r2SCAN predicts that a neutral Se vacancy (site 2 of 4) in Zn2SSe (Cm) (32-atom cell, from the pure elements) has an E_form of 3.90 eV.
r2SCAN gives a neutral Ge monovacancy (site 2 of 3) in Cu1 Ge4 Ni3 Y2 (#115) (30-atom supercell, referenced to the pure elements) an E_form of 1.70 eV.
r2SCAN gives a neutral O monovacancy (3-fold site) in As2 Fe1 O6 Sr2 (#12) (33-atom supercell, referenced to the pure elements) an E_form of 3.68 eV.
PET-MAD-S 1.6 (machine-learned potential) predicts that a neutral Sn-on-Te antisite (site 3 of 4) in Sn2GeSeTe2 (P3m1) (48-atom cell, from the pure elements) has an E_form of 1.53 eV.
HSE06 gives a neutral Al-on-Cu antisite defect (site 3 of 3) in Al1 Ca2 Cu4 Zn3 (#115) (30-atom supercell, referenced to the pure elements) (remark: doubtful: it includes the strain energy of another functional's geometry) an E_form of 0.19 eV.
LDA gives a neutral Mg-on-Ni antisite in MgScNi4 (F-43m) (24-atom cell, from the pure elements) (remark: doubtful: it includes the strain energy of another functional's geometry) an E_form of 0.80 eV.
LDA gives a neutral B interstitial in Sn1 Y6 Zn5 (#71) (24-atom supercell, referenced to the pure elements) (remark: doubtful: it includes the strain energy of another functional's geometry) an E_form of 0.70 eV.
PBEsol predicts that a neutral As-on-P antisite defect (site 2 of 3) in Al6 As2 P3 Sb1 (#8) (72-atom supercell, referenced to the pure elements) has an E_form of 0.20 eV.
PBEsol predicts that a neutral B-on-Pt antisite defect (12-fold site) in B1 La1 Pt3 (#6) (30-atom supercell, referenced to the pure elements) has an E_form of 3.26 eV.
PET-OMat-S (machine-learned potential) predicts that a neutral Si-on-Ge antisite defect in Ag2 Ca1 Ge1 Si1 (#107) (25-atom supercell, referenced to the pure elements) has an E_form of 0.06 eV.
PBEsol predicts that a neutral Te monovacancy (next to 1 In, 2 La and 3 Sr) in In1 La1 Sr2 Te4 (#10) (32-atom supercell, referenced to the pure elements) has an E_form of 3.76 eV.
MACE-MPA-0 (machine-learned potential) predicts that a neutral Ni monovacancy (site 3 of 3) in Bi8 Ca4 Ni3 (#115) (30-atom supercell, referenced to the pure elements) has an E_form of 0.49 eV.
PBEsol predicts that a neutral Rb monovacancy (6-fold site) in Ir1 O4 Rb4 (#12) (36-atom supercell, referenced to the pure elements) has an E_form of 1.53 eV.
PBEsol predicts that a neutral Ag-on-Sn antisite (site 2 of 3) in La2AgAu3Sn4 (P-4m2) (30-atom cell, from the pure elements) has an E_form of 0.36 eV.
HSE06 gives a neutral Al vacancy (site 1 of 6) in Al6AsSb5 (Cm) (48-atom cell, from the pure elements) (remark: doubtful: it includes the strain energy of another functional's geometry) an E_form of 3.39 eV.
HSE06 predicts that a neutral La monovacancy in Ge2 La1 Rh1 (#63) (32-atom supercell, referenced to the pure elements) (remark: doubtful: it includes the strain energy of another functional's geometry) has an E_form of 5.13 eV.